First-principles data

At the PET-OMat-S (machine-learned potential) level, RuIr2Si6 (space group I4/mmm) shows a shear modulus (Hill average) of 46.07 GPa, a Young's modulus (Hill average) of 127.3 GPa, an elastic constant C11 of 252.5 GPa, an elastic constant C12 of 129.1 GPa, an elastic constant C13 of 154.5 GPa and an elastic constant C33 of 232.5 GPa.

At the PBEsol level, a sheet of Hf3TiTe8 (remark: doubtful) shows a density of states within about 0.2 eV of the Fermi level of 0.300 states/eV per atom.

At the HSEsol level, hexagonal scandium yttrium aluminum oxide (ScY2AlO6) (space group No. 187) shows a computed band gap of 4.77 eV.

According to MS2, an ultrathin sheet of nickel oxide (NiO) (-1% in-plane biaxial strain) has a density of states within about 0.2 eV of the Fermi level of 0.613 states/eV per atom, a spin polarisation near the Fermi level of -45.02 %, a largest spin moment on one atom of 0.961 μB, an energy relative to the unstrained cell of 5.214 meV/atom and a mean in-plane stress, positive in tension of -2.035 N/m.

At the PBE level, trigonal SiGe (space group No. 156) (1 GPa) shows a lattice constant a of 3.945 Å, a lattice constant c of 12.94 Å, a density of 3.836 g/cm³, a mean distance to the nearest neighbour of 2.398 Å, a shortest distance from Ge to its first shell of neighbours of 2.416 Å and a longest distance from Ge to its first shell of neighbours of 2.490 Å.

According to PBE, Hf3TiNb2N6 (space group C2/m) (+1.5% uniaxial strain along [001]) has a density of states within about 0.4 eV of the Fermi level of 0.371 states/eV per atom, an energy relative to the unstrained cell of 2.591 meV/atom and a uniaxial stress, positive in tension of 5.044 GPa.

According to PBE, CdZn2Se3 (space group P3m1) has a computed band gap of 0.71 eV.

According to r2SCAN, BaLiAgGeSe4 (space group I-4) (+3% uniaxial strain along [001]) (remark: without LO-TO splitting) has a top optical phonon of 317 cm-1.